## cobalt nickel silicide CoNiSi₄ [#166], +2% isotropic strain within the (10-10) plane
GFN1-xTB (tight binding) results
E_strain: 4.836 meV per atom
mean biaxial stress (tension positive): 2.605 GPa

## Ba-In compound BaIn₂ [#129], uniaxially strained by -4.5% along [110]
PBEsol results
remark: doubtful
E_strain: 9.545 meV per atom

## 2H-PbI₂, -3% isotropic strain within the (0001) plane
rev-vdW-DF2 results
E_strain: 6.686 meV per atom
mean biaxial stress (tension positive): -0.873 GPa

## GaAl5As6 [Pmm2], -1% uniaxial strain along [010]
GFN1-xTB (tight binding) results
E_strain: 0.556 meV per atom
stress along the uniaxial loading direction (positive for tension): -0.814 GPa

## InAl₃AsBi₃ [#8], +2.4% isotropic strain within the (001) plane
r2SCAN results
E_strain: 8.822 meV per atom
mean biaxial stress (tension positive): 1.850 GPa

## barium aluminum arsenide Ba₃AlAs₃ [#64], biaxially strained by +4.5% in the (001) plane, cell otherwise fixed
PBEsol results
remark: doubtful
E_strain: 33.68 meV per atom

## CoPt2Ni [Cmmm], -1% biaxial strain in the (010) plane
EAM (force field) results
E_strain: 1.276 meV per atom
mean biaxial stress (tension positive): -1.615 GPa

## Sn3PbO4, sheet, +1.6% uniaxial strain in its plane, at right angles to a shortest lattice vector, other dimensions held
PBEsol results
E_strain: 2.038 meV per atom
σ2D (uniaxial, tensile positive): 1.119 N/m

## lanarkite (Pb₂SO₅), -1% isotropic strain within the (001) plane
PW91 results
E_strain: 1.098 meV per atom
mean biaxial stress (tension positive): -0.862 GPa

## Al₂AsSb [#160], +1% isotropic strain within the (11-20) plane
r²SCAN+rVV10 results
E_strain: 2.140 meV per atom
mean biaxial stress (tension positive): 1.347 GPa

## bismuth antimonide BiSb [#160], uniaxially strained by +3% along [0001]
LDA results
E_strain: 2.971 meV per atom
stress along the uniaxial loading direction (positive for tension): 1.069 GPa

## manganese cobalt boride MnCoB₄ [#25], +1.2% isotropic strain within the (001) plane
CHGNet 0.3.0 (machine-learned potential) results
E_strain: 2.561 meV per atom
mean biaxial stress (tension positive): 4.216 GPa

## magnesium zinc oxide MgZnO₂ [#156], -1.5% isotropic strain within the (0001) plane
rigid-ion Morse (force field) results
E_strain: 2.750 meV per atom
mean biaxial stress (tension positive): -2.575 GPa

## zirconium oxide ZrO₂ [#137], uniaxially strained by -1.5% along [001]
PET-OMat-S (machine-learned potential) results
E_strain: 2.092 meV per atom
stress along the uniaxial loading direction (positive for tension): -3.990 GPa

## barium strontium zirconium oxide BaSrZr₂O₆ [#123], [100]–[001] shear strain: +2.25%
PBEsol results
E_strain: 1.753 meV per atom
shear stress: 1.736 GPa

## gallium aluminum nitride GaAlN₂ [#156], biaxially strained by +4.5% in the (0001) plane, cell otherwise fixed
PBE results
remark: doubtful: it includes the strain energy of another functional's geometry
E_strain: 26.98 meV per atom

## copper aluminum telluride CuAlTe₂ [#156], +0.5% isotropic strain within the (0001) plane
LDA results
E_strain: 0.437 meV per atom
mean biaxial stress (tension positive): 0.599 GPa

## SiSn [#44], -1.2% isotropic strain within the (001) plane
PBE results
E_strain: 2.508 meV per atom
mean biaxial stress (tension positive): -1.207 GPa

## Pb₂SnS₂Te [#71], biaxially strained by -4.5% in the (001) plane, cell otherwise fixed
PBEsol results
E_strain: 48.20 meV per atom
mean biaxial stress (tension positive): -6.724 GPa

## Al₄Se₃S [#156], uniaxially strained by +1% along [11-20]
r²SCAN+D3(BJ)-ATM results
E_strain: 0.705 meV per atom
stress along the uniaxial loading direction (positive for tension): 0.924 GPa

## gallium indium nitride GaIn₅N₆ [#156], uniaxially strained by -1.2% along [0001]
SevenNet-0 (machine-learned potential) results
E_strain: 1.144 meV per atom
stress along the uniaxial loading direction (positive for tension): -1.960 GPa

## aluminum gallium phosphide AlGaP₂ [#115], -2% isotropic strain within the (001) plane
GFN1-xTB (tight binding) results
E_strain: 5.909 meV per atom
mean biaxial stress (tension positive): -2.208 GPa

## In₂Ga₂Sb₃P [#160], uniaxially strained by +4.5% along [11-20]
PBE+D3(BJ) results
remark: doubtful: it includes the strain energy of another functional's geometry
E_strain: 15.43 meV per atom

## Hg3ZnTe4 [P-4m2], +2.4% biaxial strain in the (001) plane, other dimensions held
LDA results
E_strain: 11.03 meV per atom
mean biaxial stress (tension positive): 2.222 GPa

## beryllium mercury zinc telluride BeHgZn₂Te₄ [#6], +3% isotropic strain within the (001) plane
PBEsol results
E_strain: 13.34 meV per atom
mean biaxial stress (tension positive): 2.523 GPa

## AuGaGeSe₄ [#82], [001]–[100] shear strain: +4.5%
PBE results
E_strain: 3.856 meV per atom
shear stress: 1.064 GPa

## β-NiZn [#221], -3.6% [001] uniaxial strain, lateral dimensions fixed
PBE results
remark: doubtful
E_strain: 9.955 meV per atom
stress along the uniaxial loading direction (positive for tension): -5.730 GPa

## Y3Si6N11 [P4bm], -0.5% biaxial strain in the (001) plane
PBEsol results
E_strain: 0.739 meV per atom
mean biaxial stress (tension positive): -1.860 GPa

## titanium tin selenide TiSnSe₄ [#164], biaxially strained by +1.5% in the (0001) plane, cell otherwise fixed
LDA results
E_strain: 4.717 meV per atom
mean biaxial stress (tension positive): 2.155 GPa

## vanadium tungsten oxide VWO₅ [#31], +2.4% isotropic strain within the (001) plane
MACE-MPA-0 (machine-learned potential) results
E_strain: 11.01 meV per atom
mean biaxial stress (tension positive): 4.955 GPa

## Sn₄S₃Se, two-dimensional crystal, both in-plane lattice constants changed by +1.5%
MACE-MPA-0 (machine-learned potential) results
E_strain: 2.873 meV per atom
average in-plane stress (tensile positive): 1.302 N/m

## GaAlNAs [#156], uniaxially strained by +1.2% along [11-20]
MACE-MPA-0 (machine-learned potential) results
E_strain: 0.724 meV per atom
stress along the uniaxial loading direction (positive for tension): 1.211 GPa